Relaxed structures from a DFT study of a Ga vacancy near the interface of Al2SiO5 on GaN(0001)

They can include metastable forms and reference structures, such as a clean host or a free molecule. Learned potentials proposed many of the starting structures, and made any amorphous part.

A periodic cell (Al30Ga74H4N75O76Si15, charge +1), relaxed in r2SCAN:
274
Lattice="11.4785 0 0 -0.4415 11.47 0 0.5053 -0.5656 23.5528" pbc="T T T"
N 3.599 0.976 0.004
N 0.468 1.669 0.048
N 2.684 3.986 0.048
N 4.927 6.332 0.04
N 7.234 8.626 0.04
N 8.06 5.572 0.073
N 10.324 7.86 0.089
N 9.387 10.874 0.071
Ga 8.457 0.724 0.494
Ga 5.392 1.528 0.499
Ga 7.566 3.748 0.541
Ga 3.554 7.585 0.455
Ga 5.835 9.843 0.533
Ga 10.678 3.002 0.629
Ga 4.489 4.546 0.608
Ga 1.399 5.293 0.583
Ga 9.873 6.003 0.578
Ga 0.663 8.355 0.552
Ga 2.837 10.617 0.556
Ga 2.243 2.22 0.67
Ga 6.674 6.846 0.662
Ga 8.94 9.083 0.702
Ga -0.319 11.379 0.688
N 2.91 7.995 2.331
N 1.287 8.403 2.391
N 8.476 0.657 2.482
N 5.435 1.461 2.478
N 7.613 3.726 2.511
N 4.451 4.3 2.506
N 6.925 6.869 2.546
N 5.801 9.861 2.515
N 2.805 10.78 2.52
N 2.268 2.188 2.599
N 10.678 2.937 2.584
N 1.4 5.212 2.555
N 9.856 5.995 2.556
N 8.97 9.116 2.628
N -0.321 11.333 2.614
Ga 6.715 0.174 3.17
Ga 3.679 1.014 3.2
Ga 0.528 1.675 3.244
Ga 8.903 2.44 3.175
Ga 5.857 3.252 3.183
Ga 2.747 3.96 3.214
Ga 11.133 4.699 3.228
Ga 8.004 5.484 3.197
Ga 7.103 8.599 3.217
Ga 4.008 9.427 3.161
Ga 1.117 10.185 3.214
Ga 9.375 10.901 3.233
Ga 9.981 7.7 3.323
Ga 1.878 6.819 3.375
N 6.722 0.164 5.129
N 8.925 2.444 5.132
N 5.848 3.215 5.133
N 8.069 5.504 5.148
N 4.06 9.338 5.115
N 3.64 0.933 5.16
N 0.543 1.672 5.19
N 2.738 3.966 5.167
N 11.15 4.728 5.169
N 1.862 7.011 5.239
N 10.27 7.807 5.181
N 7.167 8.594 5.16
N 1.003 10.103 5.156
N 9.376 10.88 5.172
N 4.956 6.271 5.268
Ga 6.718 6.784 5.74
Ga 11.585 -0.108 5.833
Ga 8.483 0.674 5.8
Ga 5.402 1.445 5.789
Ga 2.313 2.189 5.829
Ga 10.686 2.942 5.8
Ga 7.604 3.718 5.784
Ga 4.516 4.491 5.758
Ga 9.828 5.989 5.81
Ga 3.66 7.557 5.786
Ga 0.568 8.339 5.825
Ga 8.917 9.109 5.82
Ga 5.823 9.853 5.787
Ga 2.764 10.619 5.823
Ga 1.429 5.211 5.857
N 8.5 0.668 7.746
N 5.386 1.445 7.732
N 10.698 2.956 7.745
N 7.607 3.717 7.73
N 4.502 4.488 7.732
N 9.839 6.021 7.735
N 6.714 6.784 7.716
N 3.642 7.554 7.743
N 5.823 9.853 7.737
N 11.572 -0.115 7.794
N 2.304 2.185 7.792
N 1.433 5.248 7.778
N 0.567 8.344 7.77
N 8.936 9.079 7.756
N 2.749 10.602 7.781
Ga 8.052 5.518 8.32
Ga 6.718 0.18 8.35
Ga 3.645 0.907 8.42
Ga 0.524 1.677 8.409
Ga 8.937 2.454 8.388
Ga 5.825 3.231 8.371
Ga 2.759 3.981 8.416
Ga 11.149 4.733 8.389
Ga 4.948 6.263 8.392
Ga 1.889 7.041 8.398
Ga 10.278 7.809 8.378
Ga 7.152 8.566 8.363
Ga 4.071 9.316 8.433
Ga 9.354 10.856 8.437
Ga 0.994 10.123 8.481
N 8.075 5.536 10.242
N 6.712 0.21 10.27
N 8.948 2.474 10.344
N 5.815 3.251 10.316
N 11.165 4.738 10.328
N 1.896 7.039 10.326
N 10.308 7.8 10.309
N 7.143 8.554 10.299
N 3.639 0.898 10.386
N 0.501 1.676 10.368
N 2.743 3.989 10.377
N 4.939 6.245 10.354
N 4.07 9.284 10.381
N 9.311 10.842 10.412
N 0.981 10.156 10.491
Ga 5.404 1.45 10.944
Ga 2.288 2.187 10.898
Ga 7.599 3.781 10.862
Ga 9.83 6.027 10.871
Ga 6.715 6.764 10.897
Ga 5.844 9.868 10.9
Ga 8.437 0.696 10.973
Ga 10.696 2.988 10.998
Ga 1.433 5.285 10.975
Ga 0.584 8.309 10.954
Ga 8.907 9.004 11.012
Ga 11.488 -0.079 11.064
Ga 4.504 4.495 11.057
Ga 3.642 7.507 11.117
Ga 2.817 10.576 11.127
H 9.003 8.638 12.491
O 6.027 10.332 12.605
O 7.573 3.823 12.708
O 9.79 5.669 12.713
O 6.836 6.399 12.683
O 8.349 1.073 12.838
O 5.456 1.805 12.8
O 2.234 2.079 12.755
O 0.969 8.175 12.758
O 11.091 0.363 12.914
O 11.099 3.148 12.895
O 4.163 4.152 12.923
O 1.183 5.446 12.871
O 3.574 7.059 12.893
O 3.313 10.418 12.889
Al 7.112 2.251 13.412
Al 0.617 1.771 13.528
Al 11.136 4.825 13.504
Al 8.188 5.421 13.52
Al 3.867 2.232 13.609
Al 2.156 6.649 13.797
Al 9.508 0.178 13.896
O 8.145 10.086 14.026
Si 6.456 10.074 14.1
Si 0.556 8.818 14.186
Al 6.348 7.041 14.289
O 1.333 10.205 14.444
Si 2.875 10.787 14.382
Si 4.28 4.758 14.456
O 10.496 8.869 14.473
O 3.467 0.885 14.647
O 8.124 7.027 14.624
O 5.94 8.649 14.634
O 8.769 4.47 14.889
O 5.562 5.593 14.855
Al 8.838 8.622 14.859
O 6.476 -0.272 15.148
O 7.117 2.407 15.08
O 4.088 3.244 15.142
O 2.949 5.505 15.106
O 1.168 7.543 15.084
O 0.794 1.746 15.199
O 11.197 5.255 15.276
O 9.731 0.767 15.47
O 3.557 10.276 15.847
Si 9.768 4.765 16.047
Al 0.099 6.768 16.428
O 8.633 9.214 16.435
Al 5.616 -0.367 16.64
Al 1.076 0.867 16.595
Si 6.688 2.455 16.575
O 5.324 1.533 16.845
Al 3.659 2.406 16.759
O 10.11 3.397 16.904
O 0.76 10.616 16.884
Al 9.5 1.368 17.02
O 1.75 3.529 17.012
Al 2.765 5.047 16.967
O 9.696 6.13 16.963
O 6.621 3.911 17.214
O 2.706 1.002 17.312
O 1.461 6.196 17.419
O 11.163 8.17 17.386
Al 2.66 10.657 17.393
O 7.785 1.626 17.53
O 4.015 3.909 17.74
O 3.896 6.647 17.687
O 6.711 6.819 17.715
O 6.538 10.146 17.749
Al 11.706 3.265 17.765
Si 8.149 9.712 17.836
O 11.31 1.41 17.908
Si 0.388 9.446 17.963
O 9.371 -0.269 18.225
Al 8.431 6.763 18.22
O 2.024 9.08 18.186
O 4.218 10.826 18.209
Al 2.408 7.351 18.425
Si 5.324 6.935 18.508
Al 5.57 4.112 18.58
O 8.437 8.465 18.847
O 11.313 4.11 19.247
Al 5.454 10.098 19.209
O 11.23 10.19 19.212
Al 10.747 0.152 19.26
O 8.811 5.338 19.281
O 4.977 8.331 19.293
Al 7.528 1.752 19.379
O 9.148 2.563 19.462
O 5.399 5.617 19.536
O 6.202 2.858 19.642
Si 9.726 4.11 19.689
O 7.109 0.099 19.95
O 2.057 6.983 20.029
O 10.662 0.907 20.909
O 5.36 10.059 21.071
O 2.33 4.714 21.222
O 1.735 -0.348 21.252
O 1.401 2.568 21.285
O 10.068 3.83 21.319
O 9.393 7.321 21.337
O 6.359 7.515 21.342
O 2.939 9.079 21.298
O 8.048 9.882 21.349
O 7.64 1.982 21.354
O 4.601 2.584 21.404
O 0.254 6.016 21.439
Si 2.426 6.333 21.441
O 0.249 8.65 21.448
Al 9.414 2.146 21.54
Si 6.22 2.944 21.518
Al 0.439 4.226 21.489
O 6.657 4.497 21.533
Al 5.668 5.903 21.46
O 4.057 6.691 21.475
Al 4.612 8.464 21.465
Si 6.762 10.834 21.472
Al 0.818 0.998 21.744
Al 7.932 8.163 21.689
Al 3.042 3.203 21.755
Si 1.534 9.62 21.764
Si 10.89 7.321 21.855
H 4.074 0.441 22.536
H 8.519 5.016 22.606
H 9.887 10.234 22.604
N 7.177 -0.323 23.254
N 2.294 6.497 23.267
N 9.454 1.933 23.436
N 6.306 2.723 23.42
N 4.621 8.773 23.446
N 11.678 4.166 23.483
N 1.529 9.609 23.54

A periodic cell (Al30Ga74H4N75O76Si15, charge +1), relaxed in r2SCAN:
274
Lattice="11.4785 0 0 -0.4415 11.47 0 0.5053 -0.5656 23.5528" pbc="T T T"
N 3.591 0.926 0.029
N 7.237 8.611 0.031
N 1.001 10.133 0.036
N 0.468 1.665 0.057
N 2.685 3.968 0.065
N 8.064 5.554 0.073
N 10.282 7.844 0.058
N 9.385 10.872 0.074
Ga 8.463 0.727 0.494
Ga 5.385 1.503 0.498
Ga 7.57 3.736 0.548
Ga 3.62 7.545 0.52
Ga 5.855 9.842 0.545
Ga 10.685 3.005 0.639
Ga 4.495 4.526 0.593
Ga 1.407 5.293 0.613
Ga 9.868 6.003 0.599
Ga 6.685 6.833 0.646
Ga 0.587 8.329 0.647
Ga 2.824 10.553 0.58
Ga 2.245 2.197 0.679
Ga 8.935 9.079 0.714
Ga -0.325 11.378 0.709
N 3.461 7.705 2.433
N 8.482 0.688 2.479
N 5.407 1.44 2.481
N 7.607 3.737 2.518
N 4.456 4.31 2.491
N 6.912 6.873 2.541
N 5.86 9.891 2.521
N 2.767 10.622 2.548
N 2.288 2.172 2.609
N 10.693 2.973 2.589
N 1.418 5.284 2.572
N 9.838 6.032 2.564
N 0.555 8.329 2.584
N 8.971 9.111 2.635
N -0.333 11.371 2.629
Ga 6.734 0.189 3.175
Ga 3.659 0.932 3.199
Ga 8.917 2.465 3.176
Ga 5.854 3.243 3.179
Ga 2.743 3.998 3.207
Ga 11.144 4.751 3.219
Ga 8.044 5.509 3.198
Ga 1.886 7.036 3.236
Ga 10.268 7.804 3.234
Ga 7.162 8.608 3.22
Ga 4.111 9.334 3.179
Ga 1.015 10.109 3.233
Ga 9.362 10.906 3.227
Ga 0.526 1.694 3.251
N 6.733 0.18 5.133
N 8.934 2.461 5.133
N 5.851 3.221 5.128
N 8.071 5.516 5.149
N 4.085 9.354 5.135
N 3.642 0.93 5.153
N 0.546 1.692 5.194
N 2.746 3.981 5.156
N 11.156 4.753 5.16
N 1.875 7.056 5.174
N 10.277 7.825 5.177
N 7.176 8.605 5.164
N 1 10.117 5.179
N 9.378 10.893 5.17
N 4.974 6.285 5.308
Ga 6.742 6.804 5.745
Ga 11.586 -0.093 5.833
Ga 8.495 0.689 5.799
Ga 5.402 1.448 5.782
Ga 2.317 2.201 5.816
Ga 10.696 2.972 5.794
Ga 7.611 3.732 5.777
Ga 4.52 4.493 5.751
Ga 1.441 5.267 5.802
Ga 9.836 6.033 5.784
Ga 3.648 7.573 5.771
Ga 0.565 8.34 5.827
Ga 8.944 9.104 5.8
Ga 5.84 9.868 5.793
Ga 2.764 10.618 5.817
N 8.507 0.685 7.746
N 5.39 1.457 7.726
N 10.705 2.974 7.74
N 7.611 3.729 7.726
N 4.508 4.502 7.726
N 1.443 5.27 7.744
N 9.844 6.036 7.724
N 6.721 6.8 7.723
N 3.649 7.564 7.737
N 5.834 9.869 7.743
N 11.577 -0.1 7.795
N 2.312 2.198 7.781
N 0.575 8.355 7.779
N 8.943 9.094 7.751
N 2.756 10.613 7.78
Ga 6.726 0.197 8.348
Ga 8.066 5.528 8.312
Ga 3.648 0.918 8.413
Ga 0.53 1.693 8.4
Ga 8.946 2.47 8.382
Ga 5.832 3.241 8.364
Ga 2.756 3.998 8.396
Ga 11.161 4.754 8.366
Ga 4.951 6.277 8.388
Ga 1.893 7.053 8.391
Ga 10.283 7.822 8.369
Ga 7.166 8.587 8.357
Ga 4.077 9.33 8.425
Ga 9.36 10.868 8.43
Ga 1 10.135 8.475
N 8.08 5.546 10.236
N 6.717 0.224 10.268
N 8.954 2.487 10.339
N 5.819 3.263 10.309
N 11.173 4.752 10.313
N 4.944 6.256 10.349
N 1.904 7.05 10.322
N 10.314 7.811 10.309
N 7.148 8.565 10.297
N 3.644 0.91 10.381
N 0.507 1.689 10.361
N 2.747 4.001 10.362
N 4.075 9.295 10.376
N 9.315 10.852 10.408
N 0.986 10.167 10.488
Ga 5.408 1.462 10.94
Ga 2.292 2.2 10.889
Ga 7.603 3.791 10.855
Ga 9.838 6.036 10.863
Ga 6.721 6.773 10.891
Ga 0.592 8.32 10.949
Ga 5.847 9.881 10.895
Ga 8.444 0.71 10.968
Ga 10.704 3.003 10.986
Ga 4.505 4.505 11.049
Ga 1.439 5.296 10.968
Ga 8.914 9.016 11
Ga 11.494 -0.067 11.056
Ga 3.646 7.519 11.114
Ga 2.82 10.588 11.12
H 8.988 8.64 12.482
O 6.021 10.341 12.603
O 2.238 2.088 12.748
O 7.575 3.83 12.701
O 9.794 5.675 12.705
O 6.841 6.407 12.676
O 8.352 1.081 12.834
O 5.46 1.814 12.796
O 0.974 8.179 12.756
O 11.093 0.371 12.906
O 11.104 3.157 12.887
O 4.165 4.16 12.915
O 1.188 5.453 12.865
O 3.578 7.067 12.889
O 3.314 10.424 12.883
Al 7.116 2.259 13.409
Al 0.62 1.778 13.519
Al 11.141 4.832 13.497
Al 8.192 5.428 13.511
Al 3.87 2.237 13.603
Al 2.159 6.656 13.793
Al 9.511 0.181 13.888
O 8.146 10.086 14.012
Si 6.456 10.076 14.096
Si 0.557 8.822 14.183
Al 6.35 7.044 14.284
Si 4.282 4.763 14.45
O 1.335 10.209 14.438
Si 2.877 10.791 14.377
O 10.495 8.88 14.461
O 3.468 0.889 14.641
O 8.127 7.033 14.618
O 5.94 8.651 14.627
O 5.567 5.595 14.848
O 8.763 4.475 14.881
Al 8.841 8.628 14.856
O 7.12 2.406 15.079
O 4.091 3.249 15.136
O 2.953 5.512 15.101
O 1.163 7.545 15.083
O 6.482 -0.275 15.152
O 0.792 1.74 15.192
O 11.196 5.253 15.272
O 9.732 0.757 15.466
O 3.558 10.277 15.841
Si 9.765 4.762 16.038
Al 0.099 6.764 16.432
O 8.63 9.231 16.426
Al 5.616 -0.369 16.642
Al 1.071 0.849 16.581
Si 6.683 2.449 16.573
O 5.318 1.529 16.84
Al 3.645 2.405 16.751
O 10.107 3.383 16.88
O 0.761 10.599 16.876
Al 9.5 1.372 17.011
O 1.762 3.525 16.989
Al 2.773 5.05 16.965
O 9.694 6.123 16.96
O 6.618 3.903 17.217
O 2.699 0.993 17.302
O 1.461 6.192 17.421
O 11.158 8.165 17.392
Al 2.658 10.649 17.388
O 7.783 1.619 17.526
Al 11.712 3.258 17.733
O 4.013 3.9 17.741
O 3.893 6.631 17.686
O 6.708 6.804 17.726
Si 8.147 9.71 17.835
O 6.533 10.137 17.754
O 11.309 1.403 17.893
Si 0.39 9.439 17.967
O 9.367 -0.272 18.231
Al 8.43 6.75 18.223
O 2.025 9.071 18.189
O 4.214 10.818 18.209
Al 2.41 7.342 18.437
Si 5.318 6.919 18.514
Al 5.566 4.097 18.582
O 8.438 8.456 18.835
O 11.314 4.11 19.204
Al 5.444 10.081 19.212
O 11.243 10.199 19.212
Al 10.749 0.154 19.255
O 8.81 5.32 19.273
O 4.962 8.316 19.292
Al 7.535 1.734 19.376
O 9.155 2.551 19.462
O 5.385 5.599 19.542
O 6.202 2.836 19.639
Si 9.741 4.101 19.674
O 7.097 0.086 19.955
O 2.073 6.976 20.044
O 10.673 0.902 20.908
O 5.353 10.037 21.078
O 1.744 -0.369 21.301
O 1.407 2.563 21.293
O 10.094 3.828 21.305
O 2.327 4.72 21.276
O 9.391 7.298 21.294
O 6.357 7.497 21.333
O 8.043 9.864 21.345
O 7.649 1.971 21.351
O 4.603 2.592 21.41
O 2.934 9.052 21.354
Al 9.425 2.145 21.533
Si 6.228 2.93 21.503
Al 0.451 4.228 21.53
O 6.678 4.479 21.511
Al 5.665 5.882 21.464
O 0.293 6.028 21.461
Si 2.409 6.346 21.479
O 4.048 6.675 21.502
Al 4.612 8.438 21.487
O 0.235 8.649 21.45
Si 6.758 10.814 21.472
Al 7.934 8.142 21.676
Al 0.824 0.989 21.753
Al 3.042 3.199 21.77
Si 1.523 9.593 21.808
Si 10.876 7.316 21.85
H 4.052 0.364 22.56
H 8.522 5.001 22.606
H 9.892 10.23 22.608
N 7.18 -0.333 23.253
N 9.462 1.935 23.432
N 6.31 2.7 23.418
N 2.305 6.515 23.351
N 11.685 4.169 23.497
N 5.472 5.724 23.525
N 4.64 8.745 23.468

A periodic cell (Al30Ga74H4N75O76Si15, charge +2, net moment 1 μB), relaxed in r2SCAN:
274
Lattice="11.4785 0 0 -0.4415 11.47 0 0.5053 -0.5656 23.5528" pbc="T T T"
N 5.018 6.206 0.005
Ga 3.655 7.457 0.044
N 7.28 8.579 0.001
N 3.62 0.851 0.058
N 0.489 1.618 0.059
N 2.702 3.909 0.054
N 8.104 5.516 0.053
N 10.341 7.804 0.071
N 1.05 10.079 0.063
N 9.425 10.837 0.068
Ga 8.497 0.691 0.488
Ga 5.416 1.448 0.493
Ga 7.593 3.698 0.525
Ga 4.517 4.449 0.531
Ga 5.89 9.789 0.544
Ga 10.71 2.966 0.631
Ga 1.432 5.234 0.616
Ga 9.905 5.96 0.597
Ga 6.732 6.803 0.569
Ga 2.87 10.478 0.633
Ga 2.268 2.131 0.672
Ga 0.643 8.28 0.689
Ga 8.979 9.046 0.697
Ga -0.287 11.331 0.719
N 8.516 0.658 2.476
N 5.428 1.402 2.481
N 7.629 3.712 2.499
N 4.456 4.205 2.451
N 7.011 6.877 2.479
N 5.905 9.852 2.526
N 2.316 2.101 2.602
N 10.726 2.946 2.584
N 1.47 5.251 2.575
N 9.874 6.009 2.559
N 0.736 8.23 2.628
N 9.044 9.078 2.619
N 2.867 10.464 2.607
N -0.276 11.313 2.639
Ga 6.763 0.175 3.176
Ga 3.686 0.855 3.207
Ga 8.944 2.441 3.169
Ga 5.896 3.182 3.172
Ga 2.717 3.912 3.2
Ga 11.164 4.728 3.221
Ga 8.099 5.467 3.185
Ga 10.354 7.776 3.234
Ga 7.243 8.633 3.208
Ga 9.406 10.88 3.227
Ga 0.547 1.649 3.253
Ga 1.075 10.051 3.274
Ga 1.986 6.903 3.399
Ga 4.255 9.284 3.355
N 4.175 7.066 3.665
N 4.735 6.513 4.859
N 6.714 0.224 5.133
N 8.906 2.487 5.122
N 5.806 3.295 5.108
N 2.684 4.005 5.137
N 7.993 5.557 5.121
N 7.148 8.659 5.14
N 3.623 0.959 5.157
N 0.526 1.702 5.195
N 11.111 4.771 5.161
N 10.251 7.84 5.172
N 0.987 10.127 5.212
N 9.364 10.907 5.168
N 1.808 7.074 5.29
N 4.064 9.427 5.261
Ga 4.436 4.568 5.676
Ga 6.657 6.878 5.668
Ga 8.483 0.714 5.801
Ga 5.377 1.496 5.786
Ga 2.292 2.218 5.825
Ga 10.67 2.982 5.796
Ga 7.579 3.762 5.771
Ga 9.786 6.057 5.785
Ga 8.925 9.123 5.806
Ga 5.842 9.929 5.849
Ga 11.566 -0.077 5.85
Ga 1.378 5.266 5.856
Ga 3.521 7.698 5.928
Ga 0.502 8.372 5.881
Ga 2.727 10.682 5.877
N 4.475 4.574 7.642
N 6.645 6.824 7.631
N 8.482 0.711 7.743
N 5.362 1.497 7.723
N 10.675 2.995 7.739
N 7.58 3.758 7.709
N 9.801 6.062 7.717
N 8.909 9.112 7.748
N 11.549 -0.075 7.807
N 2.288 2.232 7.782
N 1.401 5.292 7.776
N 3.611 7.602 7.811
N 0.537 8.386 7.818
N 5.812 9.907 7.775
N 2.722 10.65 7.824
Ga 5.791 3.295 8.337
Ga 8.009 5.567 8.285
Ga 6.704 0.241 8.365
Ga 3.623 0.959 8.435
Ga 0.503 1.72 8.412
Ga 8.915 2.498 8.384
Ga 2.737 4.033 8.395
Ga 11.112 4.774 8.382
Ga 4.922 6.307 8.409
Ga 1.843 7.076 8.437
Ga 10.243 7.844 8.393
Ga 7.13 8.596 8.356
Ga 9.329 10.889 8.44
Ga 4.053 9.378 8.475
Ga 0.966 10.166 8.516
N 8.043 5.576 10.21
N 6.691 0.254 10.278
N 8.923 2.513 10.338
N 5.784 3.299 10.284
N 11.139 4.773 10.321
N 10.283 7.833 10.323
N 7.12 8.581 10.286
N 3.62 0.943 10.392
N 0.483 1.714 10.367
N 2.726 4.029 10.357
N 4.918 6.282 10.353
N 1.871 7.074 10.353
N 4.05 9.326 10.41
N 9.289 10.875 10.411
N 0.961 10.191 10.518
Ga 7.57 3.822 10.844
Ga 5.385 1.5 10.938
Ga 2.267 2.231 10.899
Ga 9.799 6.057 10.864
Ga 6.696 6.8 10.898
Ga 5.832 9.905 10.904
Ga 8.422 0.733 10.975
Ga 10.673 3.023 10.995
Ga 1.408 5.315 10.976
Ga 0.557 8.342 10.979
Ga 8.88 9.038 11.017
Ga 11.465 -0.044 11.067
Ga 4.481 4.533 11.053
Ga 3.621 7.544 11.13
Ga 2.798 10.623 11.146
H 8.964 8.681 12.497
O 6.047 10.341 12.61
O 7.553 3.846 12.694
O 9.771 5.686 12.703
O 6.824 6.422 12.677
O 8.345 1.093 12.839
O 5.448 1.834 12.795
O 2.227 2.098 12.758
O 0.971 8.201 12.778
O 11.079 0.383 12.912
O 11.089 3.169 12.892
O 4.151 4.178 12.91
O 1.167 5.471 12.87
O 3.568 7.081 12.901
O 3.319 10.497 12.903
Al 7.107 2.273 13.407
Al 0.604 1.79 13.527
Al 11.119 4.846 13.496
Al 8.174 5.437 13.517
Al 3.861 2.255 13.605
Al 2.143 6.674 13.796
Al 9.5 0.187 13.893
Si 6.455 10.084 14.109
O 8.142 10.097 14.059
Si 0.556 8.845 14.206
Al 6.339 7.062 14.284
Si 4.279 4.781 14.442
Si 2.871 10.83 14.399
O 10.495 8.893 14.489
O 1.335 10.236 14.453
O 8.116 7.036 14.62
O 5.929 8.665 14.647
O 3.461 0.93 14.688
O 5.562 5.61 14.849
O 8.767 4.476 14.876
Al 8.838 8.627 14.867
O 7.124 2.411 15.078
O 4.1 3.269 15.131
O 2.943 5.516 15.095
O 1.163 7.564 15.102
O 6.471 -0.26 15.154
O 0.784 1.731 15.198
O 11.194 5.259 15.272
O 9.737 0.758 15.47
O 3.554 10.295 15.854
Si 9.765 4.763 16.037
Al 0.099 6.764 16.433
O 8.651 9.159 16.468
Al 5.61 -0.374 16.639
Al 1.065 0.832 16.581
Si 6.687 2.441 16.569
Al 3.643 2.377 16.716
O 5.321 1.523 16.843
O 10.105 3.39 16.893
Al 2.759 5.016 16.933
O 0.752 10.583 16.893
Al 9.506 1.373 17.009
O 1.75 3.507 16.968
O 9.696 6.123 16.962
O 6.621 3.893 17.223
O 2.69 0.983 17.319
O 1.472 6.173 17.405
O 11.177 8.136 17.446
Al 2.66 10.65 17.406
O 7.79 1.607 17.523
Al 11.713 3.246 17.732
O 4 3.881 17.729
O 3.921 6.655 17.659
O 6.722 6.804 17.745
O 6.542 10.108 17.751
O 11.303 1.394 17.895
Si 8.156 9.684 17.855
Si 0.399 9.428 17.991
O 9.372 -0.294 18.238
Al 8.449 6.75 18.223
O 2.04 9.069 18.201
O 4.225 10.807 18.22
Al 2.422 7.334 18.387
Si 5.324 6.91 18.503
Al 5.549 4.054 18.572
O 8.435 8.443 18.885
Al 10.756 0.139 19.248
O 11.336 4.091 19.223
Al 5.475 10.098 19.211
O 11.26 10.191 19.241
O 8.829 5.316 19.279
O 4.976 8.297 19.344
Al 7.551 1.707 19.364
O 9.168 2.539 19.466
O 5.369 5.575 19.53
O 6.206 2.796 19.631
Si 9.752 4.089 19.672
O 7.116 0.053 19.945
O 2.164 6.942 20.001
O 10.691 0.875 20.907
O 5.383 10.023 21.087
O 2.359 4.659 21.247
O 1.795 -0.405 21.331
O 7.674 1.917 21.337
O 1.42 2.511 21.288
O 10.111 3.816 21.307
O 9.456 7.252 21.307
O 6.394 7.441 21.32
Al 4.651 8.411 21.344
O 8.077 9.839 21.336
O 4.624 2.539 21.412
Al 5.716 5.817 21.375
Si 2.338 6.283 21.438
O 2.974 9.007 21.359
Al 9.447 2.119 21.522
Si 6.251 2.873 21.492
Al 0.474 4.166 21.505
O 6.71 4.422 21.493
O 0.406 6.018 21.461
O 0.292 8.616 21.458
Si 6.795 10.79 21.474
O 4.06 6.628 21.564
Al 7.983 8.111 21.636
Al 0.838 0.938 21.754
Al 3.058 3.134 21.757
Si 1.576 9.56 21.831
Si 10.937 7.293 21.868
H 4.07 0.254 22.59
H 8.598 4.952 22.585
H 9.935 10.207 22.601
N 7.213 -0.384 23.259
N 2.301 6.45 23.343
N 9.488 1.9 23.421
N 6.338 2.639 23.401
N 11.716 4.129 23.482
N 4.672 8.69 23.491
